DFT results

HSE06 hybrid DFT predicts that YGeTaO6 (P-31m) has a relative energy vs. P-31c ordering of 17.55 meV per atom.